- InSbO4 (indium antimonate) (P21/c), oxygen-site vacancy (V_{O}), at (0.17, 0.17, 0.37) on a 4e lattice site: r2SCAN with HSE06 band edges (remark: further charges may be stable) number of unpaired electrons in the +2 charge state 0.00, number of unpaired electrons in the +1 charge state 1, number of unpaired electrons in the 0 charge state 0.00
- alpha-Al2O3 (R-3c), Hf on Al's site next to interstitial H: DFT-r2SCAN pairing energy (energy cost of separating the pair) for Hf_{Al}[+1] + H_{i}[+1] → (Hf_{Al}-H_{i})[+2] -0.33 eV, pairing energy (energy cost of separating the pair) for Hf_{Al}[+1] + H_{i}[-1] → (Hf_{Al}-H_{i})[0] 2.21 eV, pairing energy (energy cost of separating the pair) for Hf_{Al}[0] + H_{i}[-1] → (Hf_{Al}-H_{i})[-1] 1.37 eV, pairing energy (energy cost of separating the pair) for Hf_{Al}[-1] + H_{i}[-1] → (Hf_{Al}-H_{i})[-2] 0.83 eV